DFT results

| compound | symmetry | system | functional | remark | result |
|---|---|---|---|---|---|
| L12 TiZn3 | No. 221 | - | DFT (r2SCAN) | - | density of states within about 0.2 eV of the Fermi energy 0.749 states/eV per atom; mean Fermi speed 3.853 10⁵ m/s |
| La2ZrN3 | P-3m1 | - | r2SCAN+SOC | - | density of states within about 0.2 eV of the Fermi energy 0.236 states/eV per atom |
| Ba2CuZnGa2 | P-6m2 | - | optB88-vdW | - | density of states within about 0.2 eV of the Fermi energy 1.101 states/eV per atom |
| WC-type MoP | - | +2.4% uniaxial strain parallel to [1-100] | rVV10 | - | density of states within about 0.2 eV of the Fermi energy 0.460 states/eV per atom; mean Fermi speed 5.437 10⁵ m/s; E(ε) − E(0) 6.755 meV atom⁻¹; applied uniaxial stress (σ > 0 for tension) 6.016 GPa |
| Ba-Rh-Ga compound BaRhGa | No. 129 | cell parameters taken from SrRhGa | PBEsol+SOC | - | density of states within about 0.2 eV of the Fermi energy 0.481 states/eV per atom |
| C15 ZrCo2 | Fd-3m | -0.8% uniaxial strain along [001] | TM | - | density of states within about 0.2 eV of the Fermi energy 1.253 states/eV per atom; E(ε) − E(0) 0.593 meV atom⁻¹; applied uniaxial stress (σ > 0 for tension) -1.772 GPa |
| V-Cu compound V3Cu | No. 65 | cell parameters taken from V3Pd | LDA (VWN) | - | density of states within about 0.2 eV of the Fermi energy 1.137 states/eV per atom; mean Fermi speed 2.598 10⁵ m/s |
| strontium copper oxide Sr2CuO3 | No. 71 | - | LAK | - | density of states within about 0.2 eV of the Fermi energy 0.115 states/eV per atom |
| molybdenum ruthenium rhodium silicide Mo2RuRh3Si2 | No. 107 | -1.6% uniaxial strain parallel to [110] | LAK | - | density of states within about 0.2 eV of the Fermi energy 0.426 states/eV per atom |
| calcium indium silicide CaIn2Si2 | No. 164 | - | SCAN | - | density of states within about 0.2 eV of the Fermi energy 0.109 states/eV per atom |
| HfZrC | P3m1 | - | DFT-PBEsol | - | density of states within about 0.2 eV of the Fermi energy 0.652 states/eV per atom; mean Fermi speed 3.071 10⁵ m/s; Voigt–Reuss–Hill shear modulus 61.38 GPa; Young's modulus E in the Hill approximation 159.4 GPa; elastic modulus C11 307.6 GPa; elastic modulus C12 52.98 GPa |
| Pt-Au compound Pt5Au | No. 123 | - | DFT (LDA) | - | density of states within about 0.2 eV of the Fermi energy 1.466 states/eV per atom |
| TaNb2S2Se4 | No. 156 | - | vdW-DF3-opt1 | - | density of states within about 0.2 eV of the Fermi energy 0.581 states/eV per atom |
| silver copper bromide AgCuBr6 | No. 148 | - | rSCAN | - | density of states within about 0.2 eV of the Fermi energy 1.027 states/eV per atom |
| L10 VPt | - | biaxial ε∥ = -2%, (001) plane | DFT (r2SCAN) | - | density of states within about 0.2 eV of the Fermi energy 0.608 states/eV per atom; mean Fermi speed 5.167 10⁵ m/s; E(ε) − E(0) 20.08 meV atom⁻¹; mean in-plane stress σ∥ (positive = tensile) -11.88 GPa |
| In3Al2NAs4 | No. 160 | cell parameters taken from In3Al2NP4 | rSCAN | - | density of states within about 0.2 eV of the Fermi energy 0.043 states/eV per atom |
| PbGeSi | No. 12 | cell parameters taken from SnGeSi | DFT-PBEsol | - | density of states within about 0.2 eV of the Fermi energy 0.132 states/eV per atom |
| NbGa | Cmmm | - | hybrid DFT (HSE06) | - | density of states within about 0.2 eV of the Fermi energy 0.359 states/eV per atom; mean Fermi speed 6.475 10⁵ m/s |
| Pt2AgAu | P2/m | +1% biaxial strain in the (001) plane | DFT (r2SCAN) | - | density of states within about 0.2 eV of the Fermi energy 0.472 states/eV per atom; mean Fermi speed 6.435 10⁵ m/s; E(ε) − E(0) 3.383 meV atom⁻¹; mean in-plane stress σ∥ (positive = tensile) 3.042 GPa |
| Sn2GePb5 | No. 35 | - | HSEsol+SOC | - | density of states within about 0.2 eV of the Fermi energy 0.127 states/eV per atom |
| CdY2ScN | P4/mmm | on the lattice of MgY2ScN | DFT-PBEsol | - | density of states within about 0.2 eV of the Fermi energy 0.746 states/eV per atom; direction-averaged ωp 2.339 eV; free-carrier plasma energy in the ab plane 2.271 eV; unscreened plasma frequency along c 2.470 eV; direction-averaged ρλ 20.53 10⁻¹⁶ Ω m²; ρλ figure of merit for basal-plane transport 22.06 10⁻¹⁶ Ω m² |
| CoNiTe2O2 | No. 99 | (001) plane strained biaxially by +2.4%, remaining dimensions unchanged | DFT (r2SCAN) | - | density of states within about 0.2 eV of the Fermi energy 0.512 states/eV per atom; spin polarisation near the Fermi level -3.33 %; largest local spin magnetic moment μ_spin 2.333 μB |
| Ni2AlSi2 | P-3m1 | - | r2SCAN+rVV10 | - | density of states within about 0.2 eV of the Fermi energy 0.243 states/eV per atom |
| Nb2Si3C5 | P3m1 | - | hybrid DFT (HSE06) | - | density of states within about 0.2 eV of the Fermi energy 0.272 states/eV per atom |
| ScSbSe | No. 129 | +3% uniaxial strain parallel to [001] | r2SCAN+SOC | - | density of states within about 0.2 eV of the Fermi energy 0.415 states/eV per atom; E(ε) − E(0) 6.389 meV atom⁻¹; applied uniaxial stress (σ > 0 for tension) 2.726 GPa |
| lanthanum cobalt iodide La2Co2I | No. 187 | - | hybrid DFT (HSE06) | - | density of states within about 0.2 eV of the Fermi energy 0.510 states/eV per atom |
| Zn-Nb-Cu compound ZnNbCu4 | No. 216 | cell parameters taken from MgNbCu4 | WC | - | density of states within about 0.2 eV of the Fermi energy 0.886 states/eV per atom |
| Y4AgZn | P4/mmm | - | DFT (r2SCAN) | - | density of states within about 0.2 eV of the Fermi energy 1.277 states/eV per atom |
| B2 CoGa | - | biaxial ε∥ = +2%, (111) plane | DFT (r2SCAN) | - | density of states within about 0.2 eV of the Fermi energy 0.657 states/eV per atom; mean Fermi speed 2.535 10⁵ m/s; E(ε) − E(0) 11.38 meV atom⁻¹; mean in-plane stress σ∥ (positive = tensile) 7.616 GPa |
| Si2CGe | Pmn21 | +1.2% uniaxial strain along [010] | DFT (r2SCAN) | - | density of states within about 0.2 eV of the Fermi energy 0.158 states/eV per atom; E(ε) − E(0) 1.432 meV atom⁻¹; applied uniaxial stress (σ > 0 for tension) 2.450 GPa |
| ZrAuGe2 | P4/nmm | - | mBEEF | doubtful: the cell isn't fully relaxed | density of states within about 0.2 eV of the Fermi energy 0.401 states/eV per atom |
| titanium zirconium nitride Ti4ZrN4 | No. 87 | (001) plane strained biaxially by -4.5%, remaining dimensions unchanged | r2SCAN-L | - | density of states within about 0.2 eV of the Fermi energy 0.491 states/eV per atom |